Calculated properties

When the vacancy–S complex (V_Si–S_O) in quartz (silicon(IV) oxide) [#154] (lowest-energy configuration for each charge state) is calculated with HSE06 (remark: not checked against measurements), the minimum principal component of the elastic dipole tensor, charge state +2, Fermi level at the valence band maximum (positive for expansion) is -7.5 eV, the median eigenvalue of Pij for q = +2 and EF = Ev (positive = lattice expansion) is -3.3 eV and the maximum eigenvalue of the elastic dipole tensor Pij for q = +2 and EF = E_VBM (positive = expansive) is 2.5 eV. We ran transition-state theory on PBEsol with r2SCAN+rVV10's prefactor on an individual cobalt adatom on a two-monolayer pseudomorphic tungsten film on Mo(110) (remark: not checked against measurements; functionals disagree on its spin; the added element's arrangement is assumed) and found that its adatom hop rate per path along the easy diffusion direction at 25 °C is 37 s⁻¹, its adatom hop rate per path along the easy diffusion direction at 100 °C is 5600 s⁻¹, its adatom hop rate per path along the easy diffusion direction at 250 °C is 1.7e+06 s⁻¹ and its adatom hop rate per path along the easy diffusion direction at 400 °C is 4.2e+07 s⁻¹. When the reaction I* + H* → HI(g) (recombinative desorption) at facing atoms of two dimer rows (Si-I and Ge-H) on otherwise clean Si(001)-2×1 (2.36 nm² cell) is calculated with r2SCAN+rVV10 (remark: a state with two lone dangling bonds may have a lower, spin-polarized form), the zero-point correction to ΔE_rxn, to the separated products is -0.10 eV. When the etch step (*Ge)(*GeH)2Ge• + C2F6(g) → (*Ge)(*GeH)2GeF + CF3(CF2)(g) (the dangling bond taking F from C2F6) on slab of Ge(110) whose top-layer atoms are each capped with one H (periodic slab with a lateral area of 1.36 nm²) is calculated with r2SCAN+rVV10 (remark: its k-points omit Γ, so the gap may be too wide), the vacuum-aligned HOMO level of the starting slab is -4.87 eV, the E_LUMO − E_vac of the slab before reaction is -4.05 eV and the slab HOMO energy vs. vacuum after reaction, with any gas-phase product removed is -5.18 eV. When the reaction Si-N + HCl → Si-Cl + H-N of one molecule with one Si-N bond in silicon-rich a-SiN:H ([H] = 13 at.%, cell composition Si52N56H16) (at one 1.73 Å bond picked as typical, with the attacked Si bonded to 1 H, 2 N and 1 Si, and the leaving N to 3 Si at angles of 108° and 127° to the bond, in the product) is calculated with r2SCAN+rVV10 (remark: the glass is a bond-switching model; the attacked bond doesn't fully break), the net atomic charge on the attacked Si (Bader) is 2.30 e, the Bader charge q(N) of the leaving atom is -1.96 e, the Bader charge of the molecule-derived Cl is -0.76 e and the QTAIM charge of the transferred H atom is 0.40 e. We ran r2SCAN+rVV10 on a single H atom on freestanding 1L h-BN with one V_B defect (activated complex for permeation) (remark: the top is no saddle, but the path's highest minimum) and found that its total magnetic moment is 0.00 Bohr magnetons, its maximum magnitude of an atomic moment opposed to the main moment, PAW-sphere integrated is 0.60 Bohr magnetons and its magnitude of the largest atomic moment in its PAW sphere is 0.60 Bohr magnetons. We ran r2SCAN on an O vacancy with 2 F atoms added near the interface between Al2O3 and Si(001) (d = 0.2 Å from interface 1 (upper Si(001)/a-Al2O3 interface) into amorphous Al2O3) (remark: one site in one model; not checked against measurements) and found that its binding energy (positive if bound) relative to 2 separate atoms of interstitial F 7.1 Å into the amorphous Al2O3 (Fermi level at the VBM of Si) is 1.06 eV, its binding energy (positive if bound) relative to 2 separate atoms of interstitial F 7.1 Å into the amorphous Al2O3 (Fermi level at mid-gap of Si) is 0.30 eV and its binding energy (positive if bound) relative to 2 separate atoms of interstitial F 7.1 Å into the amorphous Al2O3 (Fermi level at the CBM of Si) is -0.45 eV. We ran HSE06 on r2SCAN geometries on an O atom (bonded to 1 Ga and 2 Zn; 3.36 Å from the defect) at an O vacancy holding one H (charge -1; as H on metal; the missing O was bonded to 3 Ga and 1 Zn; nearest metals Ga at 1.6 Å, Ga at 1.7 Å, Ga at 2.3 Å, Zn at 2.6 Å and Ga at 3.4 Å) in amorphous gallium zinc oxide with an atomic Ga:Zn ratio of 5:1 (remark: such values missed their lab check; a learned potential made the glass; metals trap two of the electrons) and found that its ¹⁷O quadrupolar coupling constant C_Q is 5.24 MHz.